Calculated properties

| crystal | symmetry | theory | result |
|---|---|---|---|
| tetragonal Mg2SeS | P-4m2, tetragonal | r2SCAN + spin-orbit coupling | split-off energy Δ_so 0.27 eV; valence-band spin splitting 0.00 meV; CB spin splitting 0.00 meV |
| cubic perovskite potassium magnesium trichloride | - | r2SCAN + spin-orbit coupling | split-off energy Δ_so 0.067 eV; valence-band spin splitting 0.00 meV; VB spin-splitting coefficient α 0.00 eV Å; CB spin splitting 0.00 meV; CB spin-splitting coefficient α 0.00 eV Å |
| monoclinic BaMg2Ga2N4 | Cm, monoclinic | r2SCAN + spin-orbit coupling | split-off energy Δ_so 0.055 eV; valence-band spin splitting 0.00 meV; VB spin-splitting coefficient α 0.15 eV Å; CB spin splitting 0.00 meV; CB spin-splitting coefficient α 0.05 eV Å |
| rhombohedral RaThP2 | R-3m, rhombohedral | r2SCAN + spin-orbit coupling | split-off energy Δ_so 0.16 eV; valence-band spin splitting 0.00 meV; VB spin-splitting coefficient α 0.00 eV Å; CB spin splitting 0.00 meV; CB spin-splitting coefficient α 0.00 eV Å |
| cubic FrCaBr3 | Pm-3m, cubic | r2SCAN + spin-orbit coupling | split-off energy Δ_so 0.26 eV; valence-band spin splitting 0.00 meV; VB spin-splitting coefficient α 0.00 eV Å; CB spin splitting 0.00 meV; CB spin-splitting coefficient α 0.00 eV Å |
| monoclinic Li2In2Se3S | C2, monoclinic | r2SCAN + spin-orbit coupling | split-off energy Δ_so 0.32 eV; valence-band spin splitting 0.00 meV; VB spin-splitting coefficient α 0.11 eV Å; CB spin splitting 0.00 meV; CB spin-splitting coefficient α 0.11 eV Å |
| cubic Sr2AlVO6 | Fm-3m, cubic | r2SCAN + spin-orbit coupling | split-off energy Δ_so 0.019 eV; valence-band spin splitting 0.00 meV; VB spin-splitting coefficient α 0.00 eV Å; CB spin splitting 0.00 meV; CB spin-splitting coefficient α 0.00 eV Å |
| orthorhombic Sr2MgAsP | Cmc21, orthorhombic | r2SCAN + spin-orbit coupling | split-off energy Δ_so 0.14 eV; valence-band spin splitting 17 meV; VB spin-splitting coefficient α 0.41 eV Å; CB spin splitting 0.00 meV |